SrAg2As2 (P4/nmm), (100) surface, 4.4 Å film / revPBE+D3(BJ) / average DOS within approximately ±0.2 eV of the Fermi level: 0.464 states/eV per atom
Hf2TiS6 (C2/m, no. 12), neutral sulfur vacancy (next to 1 Hf and 2 Ti), 27-site supercell / r²SCAN+D3(BJ) / average outward breathing displacement of the defect's nearest neighbours: 0.339 angstrom / largest host-atom relaxation distance: 0.361 angstrom
Nb3Co8 (C2/m, no. 12) / MACE-MPA-0 (machine-learned potential) / formation energy: -0.06 eV/atom
tetragonal WSi2, substitutional molybdenum on the tungsten site, biaxial ε∥ = -1.2% on (001), doping level 1/9 / TPSS / average DOS within approximately ±0.4 eV of the Fermi level: 0.134 states/eV per atom
InGaTeSe (Ima2, no. 46) / DFT (PBEsol) / formation energy: -0.36 eV/atom
Fe (Fm-3m, no. 225), neutral iron self-interstitial, 27-site supercell / DFT (PBEsol) (remark: doubtful: the cells may be in different spin or electronic states, so their differences needn't come from the stated change) / average DOS within approximately ±0.4 eV of the Fermi level: 1.348 states/eV per atom / spin polarization near EF: -4.93 % / total magnetization of the cell: 4.436 μB
CrAsSe4 (P2/m, no. 10) / rev-vdW-DF2 / unit cell dimension a: 5.487 angstrom / unit-cell edge length b: 3.590 angstrom / cell length c: 6.491 angstrom / ρ: 5.752 g/cm3 / mean NN distance: 2.492 angstrom / β angle of the conventional unit cell: 91.55 deg
ZrTiN2 (P4/mmm), (110) surface, 6.7 Å film / DFT (PBE) / surface energy per unit area: 1.20 J/m2
(10-10) HfZr2S6 surface (P-3m1, no. 164), d_slab = 8.1 Å / DFT (PBEsol) / surface energy per unit area: 0.32 J/m2
In2Sn, thin film exposing the (001) face, ~7 Å thick ({110} of the parent tetragonal lattice) / PW91 / average DOS within approximately ±0.2 eV of the Fermi level: 0.479 states/eV per atom
(001) rock-salt PbSe surface (Fm-3m, no. 225), d_slab = 15.6 Å / DFT-LDA / E_vac − E_VBM: 4.57 eV
SrB6 (Pm-3m) / r2SCAN meta-GGA / volume per atom: 10.5 A^3/atom